Computed values

4H-SiC (P63mc), vacancy of C next to a vacancy of Si, 4H polytype, charge +1, spin 3/2, on the hexagonal site of C and the hexagonal site of Si, about C3v symmetry, nucleus: Si with 4 C at 1.84 to 1.90 Å, 1.84 Å from the atom with the most spin, mean of 6 alike
functional: HSE06
remark: a state with opposed spins is lower; not HSE06's ground state; the isotropic part lacks core polarization
principal ²⁹Si hyperfine value (smallest in size): 10.5 MHz
principal ²⁹Si hyperfine value (middle in size): 10.8 MHz
principal ²⁹Si hyperfine value (largest in size): 11.3 MHz

ZrO2:Ce (Pca2₁, Ce on 12.5% of cation sites), stress-free, one quasi-random Zr28Ce4O64 cell
functional: PBEsol
mean static permittivity (at fixed strain): 29.5
static permittivity along the long axis a (at fixed strain): 24.8
static permittivity along b (at fixed strain): 31.0
static permittivity along the polar axis c (at fixed strain): 32.7